Simulation summary

hawleyite (cadmium sulphide), (110)-oriented surface, 10.3 Å film by PET-MAD-S 1.6 (machine-learned potential) => γ_surf 0.46 J/m²
hcp nickel, (0001)-oriented surface, 6.0 Å film by PBEsol => γ_surf 2.21 J/m²; vs observed: Ni (Fm-3m): mean surface energy = 1.94 J/m² (at melting point, in vacuum, zero creep)
beta-yttrium pyrosilicate in C2/m, (110)-oriented surface, 16.1 Å film by r2SCAN+rVV10 => γ_surf 1.28 J/m²
Al₂PAs in R3m, (112̄0)-oriented surface, 3.9 Å film by r2SCAN (remark: doubtful: it includes the strain energy of another functional's geometry) => γ_surf 0.75 J/m²
Ti-W compound TiW₆ in C2/m, (110)-oriented surface, 13.0 Å film by LDA (remark: doubtful: it includes the strain energy of another functional's geometry) => γ_surf 4.10 J/m²
half-Heusler hafnium nickel tin, (110)-oriented surface, 4.3 Å film by PBE => γ_surf 1.67 J/m²
magnesium tin nitride in P6̄m2, (112̄0)-oriented surface, 3.7 Å film by PET-OMAD-S (machine-learned potential) => γ_surf 1.13 J/m²
Ni-Cu-Al compound Ni₂Cu₂Al₃ in C2/m, (001)-oriented surface, 5.9 Å film by PBE => γ_surf 1.74 J/m²
strontium cadmium zinc arsenide (SrCdZnAs₂) in P3m1, (112̄0)-oriented surface, 6.5 Å film by PBEsol => γ_surf 0.66 J/m²
PdNiGeSi in P2₁, (001)-oriented surface, 11.1 Å film by r2SCAN+rVV10 (remark: doubtful: it includes the strain energy of another functional's geometry) => γ_surf 1.26 J/m²
Al2Cu in Immm, (001) surface, 12.4 Å film by PBEsol => γ_surf 1.13 J/m²
CoV2Se4 in C2/m, (010) surface, 5.0 Å film by r2SCAN (remark: doubtful: it includes the strain energy of another functional's geometry) => γ_surf 0.38 J/m²